Within revPBE+D3(BJ), the SnBaGe<sub>2</sub> (0 0 1) surface (space group Cmcm, #63) (t<sub>film</sub> = 5.2 Å) is found to have a surface energy of 0.72 J m⁻².
Within DFT-LDA, the GeSnO<sub>4</sub> (0 1 0) surface (space group Cmmm, #65) (t<sub>film</sub> = 10.0 Å) (remark: doubtful: it includes the strain energy of another functional's geometry) is found to have a surface energy of 1.41 J m⁻².
Within DFT (PBEsol), the (100) surface of TaNbP2 (space group Imm2) (5.0 Å film) is found to have a surface energy of 3.04 J m⁻².
The (11-20) surface of Li2ClI (space group R-3m) (10.0 Å film) was studied in r2SCAN meta-GGA (remark: doubtful: it includes the strain energy of another functional's geometry), where its surface energy equals 0.20 J m⁻².
The (001) surface of rutile HfO2 (space group P42/mnm) (4.8 Å film) was studied in DFT-LDA (remark: doubtful: it includes the strain energy of another functional's geometry), where its surface energy equals 2.77 J m⁻².
the AlScN<sub>2</sub> (10-10) surface (space group R-3m, #166) (t<sub>film</sub> = 3.5 Å) was studied in DFT-LDA, where its surface energy equals 2.53 J m⁻².
Within DFT (PBEsol), the (100) surface of C54 TiSi2 (space group Fddd) (9.5 Å film) is found to have a surface energy of 2.37 J m⁻².
Within DFT (PBE), the (11-20) surface of LaAgO2 (space group P63/mmc) (3.8 Å film) is found to have a surface energy of 0.55 J m⁻².